First-principles data

Crystal	Symmetry	Case	Theory	Remark	Result
MgF$_2$(110)	-	ligand transfer F* + AlCl2(CH3) → Cl* + AlFCl(CH3), which hands Cl to a top Mg atom (originally bonded to 5 F), 1.58 nm² cell	r²SCAN+rVV10	not checked against measurements; the ligand ends on another atom	energy of the separated products relative to the most strongly bound state found 2.59 eV
amorphous In-Ga oxide (In:Ga = 1:2)	-	O atom (bonded to 4 In; 3.66 Å from the defect) at interstitial H (charge -1; as a hydroxyl; nearest metals In at 2.5 Å, In at 2.5 Å, Ga at 2.5 Å, Ga at 2.6 Å and In at 2.6 Å)	DFT-r2SCAN	not checked against measurements; a learned potential made the glass; metals trap two of the electrons, and in HSE06 such forms are almost never as stable as charge +1; without the cell's charged background, about 0.2 eV higher per unit of positive charge; with the core hole its sign may differ	O 1s BE shift (initial state only) vs. mean O BE of the defect-free film -0.22 eV; O 1s BE shift (initial state only, same atom, defective minus pristine) 0.03 eV
the aqueous oxidation of the Si-Ge bond of Si(OH)3-GeH3 (a cluster model of SiGe) by H2O2 with HCl	-	3 further explicit waters, etchant at 1 mol/L, its parts already together, multistep oxidation	LC-ωPBE-D3(BJ)/SMD//B3LYP-D4	this method missed its lab check; ωB97M-V's barriers for Ge and SiGe are far above those from measured etch rates	ΔG‡(25 °C, largest rise from reactants or any earlier minimum) 112.2 kJ/mol; log10 k (Eyring, per bond, k in s⁻¹, 25 °C, 1 M preassociated etchant) -6.9
the second transition state in the aqueous cleavage of the Zr-N bond of ZrF3-NH2 (a cluster model of the oxidised surface of a nitride of Zr) by HF	-	3 further explicit waters, etchant at 1 mol/L, a path on which the metal first binds the new group; at this point: Zr-N breaks	ωB97M-V/SMD//B3LYP-D4	-	bond order (Wiberg) of the Zr–N linkage to the departing fragment 0.10; IAO net charge q(Zr) of the central atom 1.89 e; charge of the departing N atom in the intrinsic atomic orbital basis -0.85 e
hydroxylated β-Ga2O3(010), with 5.8 terminal OH and 5.8 bridging OH per nm²	-	surface Ga atom (bonded to 5 O, and to O of the adsorbate; 1.7 Å below the adsorbate-free surface's top heavy atom) beside the adsorbed product of the step O-Sn(NMe2)3* + H2O → O-Sn(NMe2)2(OH)* + HNMe2 (earlier: Sn(NMe2)4 binds at O-H and loses NMe2 as HNMe2), coverage 0.73 per nm²	PBEsol ΔSCF on r²SCAN+rVV10 geometries	its lab check passed, but had no case like this; the product may have lower forms	Ga 2p3/2 BE shift from the substrate signal -0.10 eV
gas-phase proton-transfer reaction RhH(PF3)4 + HCl → RhCl(PF3)4 + H2	-	-	transition-state theory with Eckart tunneling on PBE0-D3(BJ)//ωB97X-D3(BJ)	the same calculation in ωB97M-V missed its lab check on rates	log₁₀ of the rate coefficient in cm³ molecule⁻¹ s⁻¹ at 100 °C in the high-pressure limit -33.1; log₁₀ of the rate coefficient in cm³ molecule⁻¹ s⁻¹ at 200 °C in the high-pressure limit -28.9; log₁₀ of the rate coefficient in cm³ molecule⁻¹ s⁻¹ at 300 °C in the high-pressure limit -26.1; log₁₀ of the rate coefficient in cm³ molecule⁻¹ s⁻¹ at 400 °C in the high-pressure limit -24.2
aqueous conversion of [Cu(C6H5N3)2(H2O)4]²⁺ (octahedral, doublet, ligand bound by 2 ring N, protonated at ring N ×2) to [Cu(C6H5N3)2(H2O)2]²⁺ (square planar, doublet, ligand bound by 2 ring N, protonated at ring N ×2)	-	balanced by liquid water; ligand, in any protonation state: benzotriazole	ωB97M-V/SMD//B3LYP-D4 with no outer waters	not checked against measurements	standard Gibbs energy change (ΔG°, 25 °C) 17.9 kJ/mol
cubic rhodium metal	No. 225	free-standing (111) nanofilm (thickness 3.95 nm), 18 atomic layers	DFT-r2SCAN	magnetic here, unlike the bulk, perhaps spuriously; functionals differ widely on its moments	largest atomic moment, m$_{max}$ 0.28 μ_B; minimum local magnetic moment (negative if antiparallel to the largest) -0.06 μ_B; sum of local magnetic moments per 18-atom cell 0.68 μ_B
chlorine-passivated Si$_{0.5}$Ge$_{0.5}$(100)-2×1 surface with a single Cl bonded to every dimer atom	-	etch step (*Si)SiCl3 + *Ge-Cl → *Si-*Ge + SiCl4(g), where the two that stay were already bonded before the step (SiCl4 leaving, with a neighbour's Cl; once the site has reacted with 2 HCl), at the Si that starts bonded to Cl at 2.04, Cl at 2.04, Cl at 2.04 and Si at 2.38 Å, whose 2.38 Å bond breaks, 1.22 nm² cell	HSE06-D3(BJ)//r²SCAN+rVV10	includes the strain of a crowded layer; its k-points omit Γ, so the gap may be too wide; one random arrangement of the alloy	computed initial thin-slab band gap including surface states 2.07 eV; pre-reaction highest occupied energy level of the slab with respect to vacuum -6.55 eV; vacuum-referenced lowest unoccupied eigenvalue of the slab prior to the step -4.48 eV; computed HOMO–LUMO gap of the thin slab at the transition state, including surface states 1.72 eV
gas-phase silylation Co(tmeda)Cl2 + SiH2Cl2 → Co(SiHCl2)(tmeda)Cl + HCl	-	tmeda: tetramethylethylenediamine	transition-state theory with Eckart tunneling on ωB97M-V//ωB97X-D3(BJ)	not checked against measurements	log₁₀ reaction probability per collision (100 °C, high-pressure limit) -26.6; log₁₀ reaction probability per collision (200 °C, high-pressure limit) -22.3; log₁₀ reaction probability per collision (300 °C, high-pressure limit) -19.5; log₁₀ reaction probability per collision (400 °C, high-pressure limit) -17.5
wurtzite gallium nitride	No. 186	(v$_\text{N}$–Be$_\text{Ga}$) defect complex, net spin 1 μB at charge +1 and 0 μB at charge 0	DD-r²SCAN	one charge is never the lowest (negative U); such values missed their lab check	vertical emission energy for radiative electron capture at charge state +1 1.51 eV; E$_{abs}$ for electron photoemission to the conduction band from q = 0 (vertical) 3.43 eV; E$_{em}$ for hole capture at q = 0 (vertical, if radiative) 0.26 eV; vertical valence-band-to-defect transition energy, initial charge +1 2.18 eV
germanium	No. 227	periodically ordered alloy containing 1 S_Ge per 16 Ge lattice sites, neutral Ge15S cell of symmetry F-43m, in shear on (111) along [11-2], other stresses relaxed	DFT-PBEsol	not checked against measurements; earlier instabilities weren't tested; the crystal gives way abruptly	ideal shear strength (first maximum of the true stress) 3.22 GPa; γ$_{eng}$ at τ$_{peak}$ 28 %
clean Si(100)-p(2×2) asymmetric-dimer surface after addition of 13.5 F/nm²	-	one impact of a neutral 15 eV Ar atom, incident along the normal, aimed at a point 0.1 Å from the highest atom, which is F, on a line that passes 0.10 Å from F 1.0 Å above the top and 1.01 Å from Si 0.2 Å below the top, slab at 0 K	r²SCAN+rVV10 on r²SCAN geometries	not checked against measurements; one trajectory, not a mean	post-impact energy of the relaxed slab and all species leaving it, kinetic energy excluded, with respect to the original slab and the isolated projectile 3.58 eV
one Re atom on a substrate-free InSe single layer with an isolated Se vacancy in the uppermost Se plane	-	-	HSE06+rVV10 on r²SCAN+rVV10 geometries	the same calculation in r2SCAN+rVV10 missed its lab check	binding energy at the most stable site, relative to the free atom (positive = bound) 5.58 eV; energy at the top of the pass-through barrier, relative to the atom far from the sheet -1.74 eV; most favourable site energy, adatom on the perfect sheet taken as zero -5.08 eV; transition-state energy of through-layer migration, adatom on the pristine layer as reference -1.24 eV
amorphous oxide of Ga and Zn in the atomic ratio 1:2	-	Zn atom (with a share of the trapped electrons; neighbours O at 1.94, 1.99 and 2.11 Å; nearest metal Ga at 2.40 Å; 1.74 Å from the defect) at an O vacancy with one H 3.8 Å away (charge -1; as H on metal; the missing O was bonded to 2 Ga and 1 Zn; the metals nearest to the vacant site are Zn at 1.7 Å, Ga at 1.8 Å, Zn at 2.1 Å, Zn at 2.4 Å and Zn at 2.8 Å)	DFT-r2SCAN	such values missed their lab check; a learned potential made the glass; metals trap two of the electrons, and in HSE06 such forms are almost never as stable as charge +1	C_Q (e²qQ/h) of ⁶⁷Zn 18.3 MHz; EFG asymmetry parameter η 0.81
clean TiN(100) slab	-	C atom (in C6H14N; bonded to 3 H and C; one of 4 alike) of the adsorbed product of the step SiH3(NiPr2) → SiH3* + NiPr2*, coverage 0.86 per nm²	r²SCAN+rVV10	the product may have lower forms	carbon–hydrogen bond length 1.09 Å; C–C bond length 1.53 Å; height above the topmost non-hydrogen atom of the adsorbate-free surface 3.3 Å
rutile TiO2 with 4 Sb for Ti and 1 Ti vacancy in 16 formula units	-	lowest arrangement found, stress-free, space group C2/m, the ideal rutile cell's axes a ≤ b, single domain at 0 K and fixed strain	DFT-PBEsol	the same calculation in r2SCAN+rVV10 missed its lab check; the rutile cell can't hold a distortion that may lower it; undoped rutile TiO2 comes out much too soft	ε$_r$ along b between E = −1 and +1 MV/cm 107; b-axis polarization induced by an electric field of 1 MV/cm 9.34 μC/cm²; W$_{st}$ (1 MV/cm, E ∥ b) 3.57 J/cm³
amorphous SiBCN with 8% H (modelled as Si28B24N54C8H10)	-	reaction B-N + CH3OH → B-OCH3 + H-N of one molecule with one B-N bond, at one 1.46 Å bond picked for a low transition state, with the attacked B bonded to 2 N and 1 C, and the leaving N to 1 B and 2 Si at angles of 109° and 114° to the bond, in the product	r²SCAN+rVV10	the glass is a bond-switching model; the attacked bond doesn't fully break	atoms-in-molecules (AIM) charge on the B undergoing attack 2.19 e; Bader charge q(N) of the leaving atom -2.00 e; Bader charge of the oxygen from the molecule -1.37 e; atoms-in-molecules (AIM) net charge of the transferred hydrogen 0.45 e
an extra Rh atom in amorphous Al3O3N	-	mean over cells' lowest sites	HSE06 on r²SCAN geometries	not checked against measurements; a learned potential made the glass	(3+/2+) CTL above the VBM 0.81 eV; (2+/1+) CTL above the VBM 1.55 eV; (1+/0) CTL above the VBM 2.91 eV; acceptor ionization energy (0/1-) 3.25 eV
gas-phase dissociation Ti(NCO)(NMe2)3⁺ → Ti(NMe2)3⁺ + NCO	-	-	ωB97M-V//ωB97X-D3(BJ)	not checked against measurements	dissociation energy at 0 K 3.19 eV
SiCl$_3$N(CH$_3$)$_2$/Ti$_5$Si$_3$(0001) with mixed Si/Ti termination	-	-	detailed balance with unit sticking on r²SCAN+rVV10//rev-vdW-DF2	the same calculation in rev-vdW-DF2 missed its lab check on binding energies; run without spin, with rev-vdW-DF2's change with spin added; the program warned about an electronic state; some starts fell apart, so it may be short-lived	log₁₀ of the desorption rate coefficient in s⁻¹ at 200 °C 7.3; log₁₀ of the desorption rate coefficient in s⁻¹ at 300 °C 9.2; log₁₀ of the desorption rate coefficient in s⁻¹ at 400 °C 10.6
amorphous InGaZnO_x (In/Ga/Zn molar ratio 1/3/2)	-	O atom (bonded to 1 In, 1 Ga and 2 Zn; 3.40 Å from the defect) at interstitial H (charge +1; as a hydroxyl; nearest metals Ga at 2.4 Å, Zn at 2.6 Å, Ga at 2.7 Å, Ga at 2.9 Å and Zn at 3.0 Å)	DFT-r2SCAN	not checked against measurements; a learned potential made the glass; without the cell's charged background, about 0.2 eV higher per unit of positive charge; with the core hole its sign may differ	O 1s BE shift (initial state only) vs. mean O BE of the defect-free film 0.48 eV; O 1s BE shift (initial state only, same atom, defective minus pristine) -0.01 eV
cubic magnesium oxide	No. 225	(v$_\text{O}$–B$_\text{Mg}$) defect complex, charge +1, atom: Mg with 5 O at 2.01 to 2.15 Å and 1 B at 2.37 Å, 2.2 Å from the defect	HSE06 ΔSCF on r²SCAN geometries	such values missed their lab check, which had only other elements; the frozen core may make Mg's shifts 10 to 20% too large	Mg 2p core-level shift (CLS) referenced to the ideal bulk crystal 0.52 eV
Ir(111), with a quarter layer of O in fcc hollows (2×2)	-	band of the bend of CH bonded to two C and Pt (mixed with the C-C stretch of CH bonded to two C and Pt; the 3rd highest in wavenumber of 6 such; one mode per cell) at the reacting site after the step Pt(MeCp)Me3 → C9H15Pt* + H* (Pt(MeCp)Me3 dissociates at a C-H bond of the ring's methyl), 1.0 nm² cell	DFT-PBEsol	such values missed their lab check in r2SCAN+rVV10; the product may have lower forms	ν̃_harm 1056 1/cm
neutral Ga–N bond hydrolysis in GaCl$_2$(H$_2$O)–NHGa(OH)$_2$(H$_2$O) (GaN cluster model) in water	-	3 further explicit waters, in pure water, hydrolysis	ωB97M-V/SMD//B3LYP-D4	this method missed its lab check; the change with temperature is unreliable; the metal has fewer neighbors than in many solids, so may react far more easily than its film; the metal may hold too few waters; ωB97M-V's barriers on metals are below measured ones; forms with a further bridge, which can be much lower, were left out	ΔG‡(80 °C, largest rise from reactants or any earlier minimum) 61.7 kJ/mol; log10 of the pseudo-first-order Eyring rate constant per bond in s⁻¹ at 80 °C in pure water 3.7; ΔG‡(160 °C, largest rise from reactants or any earlier minimum) 76.0 kJ/mol; log10 of the pseudo-first-order Eyring rate constant per bond in s⁻¹ at 160 °C in pure water 3.8
amorphous oxide of Ga and Zn in the atomic ratio 1:1	-	Zn atom (bonded to 4 O; 2.92 Å from the defect) at an O vacancy holding one H (charge +1; as H on metal; the missing O was bonded to 2 Ga and 1 Zn; nearest metals Ga at 1.8 Å, Zn at 2.1 Å, Ga at 2.8 Å, Zn at 2.9 Å and Ga at 3.2 Å)	DFT-r2SCAN	not checked against measurements; a learned potential made the glass; without the cell's charged background, about 0.2 eV higher per unit of positive charge; with the core hole its sign may differ	Zn 1s BE shift (initial state only) vs. mean Zn BE of the defect-free film -0.36 eV; Zn 1s BE shift (initial state only, same atom, defective minus pristine) -0.01 eV
Ce-substituted ZnO (P63mc, Zn-site dopant fraction 2.08%, dopant density 8.8×10²⁰ cm⁻³)	-	periodic array of neutral dopants, at the undoped r2SCAN lattice, site symmetry m, no spin-orbit coupling	LAK on r²SCAN geometries	not checked against measurements; another form is close in energy, and other methods may prefer it; the relaxation didn't fully converge	Fermi velocity relative to that of the undoped band, corrected for supercell zone folding 0.96; spectral weight retained by the unfolded band at E$_F$ 87 %; Ce-projected weight of the band at E$_F$ 7.6 %; site-projected band weight at the Fermi surface (replaced atom, before doping) 0.9 %
tetragonal PTO	No. 99	Co$_\text{i}$ center	DD-RSH-CAM	a lower state may be missing; less sure for a partly filled d or f shell; this method missed its lab check	(1+/1-) CTL above the VBM 3.07 eV; (1+/1-) CTL below the CBM 0.79 eV
a free-standing (-111) film of 6 cation layers cut from monoclinic (P21/c) ZrO2	-	2×1 cell, bare, doped with 2 La for Zr and 1 O vacancy per 89 Å² cell, dopants in the second cation layer	r²SCAN+rVV10	not checked against measurements	La dissolution energy from hexagonal-phase La$_2$O$_3$, with monoclinic ZrO$_2$ as by-product 0.881 eV per La; change in the vacuum level difference across the slab relative to the undoped slab (surface closer to the dopants minus surface farther away) -0.18 eV
reaction Ru(cymene)(chd)* + O* → Ru(cyclo[C(CH(CH3)2)CHCHC(CH2)CHCH])(chd)* + OH* on Ru(0001) precovered with 5.0 O per nm²	-	1.59 nm² cell, chd: 1,3-cyclohexadiene, cymene: p-cymene	optB88-vdW//rev-vdW-DF2	the same calculation in rev-vdW-DF2 missed its lab check on clean surfaces' barriers; the clean surface's cell may differ in width	coverage-induced shift of the transition-state energy from its clean-surface value, both relative to the gas phase 0.80 eV
H loss from SiH$_3$N(CH$_3$)$_2$* to give SiH$_2$N(CH$_3$)$_2$* and H* on the Si-terminated (112) facet of tetragonal-phase WSi$_2$ already carrying 6.4 Br adatoms per nm²	-	1.24 nm² cell	r²SCAN+rVV10//rev-vdW-DF2	the same calculation in rev-vdW-DF2 missed its lab check on clean surfaces' barriers; the layer has a lower arrangement that the search missed; the surface itself rearranges; the layer rearranges into a higher form than its reference, and a lower one may exist; DFT didn't follow the whole path	saddle-point energy with respect to the gaseous reactant 0.47 eV
amorphous InGaZnO_x (In/Ga/Zn molar ratio 10/1/1)	-	O atom (neighbours In at 2.09 Å (which has 5 O), In at 2.13 Å (4 O), In at 2.14 Å (5 O), In at 2.43 Å (7 O); 2.78 Å from the defect) at an O vacancy (charge +1; the missing O was bonded to 2 In and 1 Ga; nearest metals In at 1.8 Å, In at 2.2 Å, Ga at 2.8 Å, In at 3.2 Å and In at 3.5 Å)	LAK on r²SCAN geometries	a learned potential made the glass; it may ionize in a larger cell; this form is never the stable one in HSE06	atomic s spin population ρ$_s$ in the PAW sphere 0.007 electrons; p spin population ρ$_p$ inside the atom's PAW sphere 0.068 electrons